| formula | case | functional | remark | result |
|---|---|---|---|---|
| amorphous InGaO_x (In/Ga = 1/2) | In atom (neighbours O at 2.04, 2.13, 2.15 and 2.21 Å; nearest metal In at 3.14 Å; 3.73 Å from the defect) with the most spin in its sphere at an O vacancy holding one H (charge 0; as H on metal; the missing O was bonded to 4 In; nearest metals In at 2.0 Å, In at 2.3 Å, In at 2.4 Å, Ga at 3.4 Å and Ga at 3.6 Å) | LAK on r²SCAN geometries | a learned potential made the glass; it may ionize in a larger cell; this form is never the stable one in HSE06 | net s spin on the atom (in its PAW sphere) 0.104 electrons; net p spin on the atom (in its PAW sphere) 0.015 electrons; net d spin on the atom (in its PAW sphere) -0.004 electrons |
| amorphous GaZnO_x (Ga/Zn = 1/2) | H atom (neighbours Ga at 1.70 Å (which has 3 O), Zn at 1.74 Å (2 O); nearest O at 2.56 and 2.90 Å) at an O vacancy holding one H (charge 0; as H on metal; the missing O was bonded to 2 Ga and 1 Zn; nearest metals Zn at 1.6 Å, Ga at 1.9 Å, Ga at 2.1 Å, Zn at 3.1 Å and Zn at 3.5 Å) | HSE06 on r²SCAN geometries | a learned potential made the glass; this form is never the stable one in HSE06 | net s spin on the atom (in its PAW sphere) 0.025 electrons |